Simulation summary

At the DFT-PBE level, AlBN2 in R3m (-1% biaxial strain in the (0001) plane) shows an electron effective mass m* of 0.43 m₀.

At the HSE06@PBE level, rhombohedral MoS2 shows a theoretical band-gap energy of 1.23 eV.

According to GFN1-xTB (tight binding), In3P2As in P3m1 has a mean atomic volume of 27.0 Å³ per atom.

According to r²SCAN0, GaSbSe3 in Pnma has a theoretical lowest direct bandgap of 2.437 eV.

According to PBE+U, Sm2SbVO7 in Imma has a formation energy of -3.05 eV atom⁻¹.

According to r²SCAN+rVV10, AlB2N2P in Amm2 has a unit cell dimension a of 6.774 Å, a lattice parameter b of 2.917 Å, a c lattice constant of 15.65 Å, a ρ of 2.311 g/cm³ and an average nearest-neighbour interatomic distance of 1.572 Å.

According to DFT (LDA), WMoSe2Te2 in P3m1 (biaxially strained by +0.75% in the (0001) plane) has an electron effective mass m* of 0.48 m₀.

According to DFT-PBEsol, In7P6As in R3m has a theoretical band-gap energy of 0.27 eV.

According to SevenNet-0 (machine-learned potential), Th2Al in I4/mcm has a bulk modulus B of 72 GPa.

According to DFT-PBEsol, Lu4Ti3O12 in R-3 (-2% biaxial strain in the (0001) plane) (remark: doubtful) has an electron effective mass m* of 1.57 m₀.

At the PET-MAD-S 1.6 (machine-learned potential) level, Pt2Pd2GeSi in Cm (remark: doubtful; without LO-TO splitting) shows a maximum zone-center phonon frequency (no LO-TO splitting) of 351 cm⁻¹.

At the DFT (LDA) level, ordered In0.5Ga0.5S in P-6m2 shows a mean atomic volume of 22.8 Å³ per atom.

At the DFT-PBE level, KLiS in P63/mmc shows a C33 of 38.99 GPa, a C44 of 17.47 GPa, a Poisson's ratio from the Hill-averaged bulk and shear moduli of 0.209, a longitudinal acoustic velocity (polycrystalline average) of 5.350 km s⁻¹, an isotropic aggregate VS of 3.245 km s⁻¹ and a Debye characteristic temperature from elastic data of 374.1 K.

According to PET-OMat-S (machine-learned potential), ordered Zr0.75Hf0.25 in Pm-3m (remark: without LO-TO splitting) has a maximum zone-center phonon frequency (no LO-TO splitting) of 168 cm⁻¹.

According to HSE06@PBE, HfSn2S6 in C2/m (at a pressure of 6 GPa) has a theoretical lowest direct bandgap of 1.435 eV.

At the PBE0 level, YAlB2N4 in Pm shows a theoretical band-gap energy of 3.06 eV.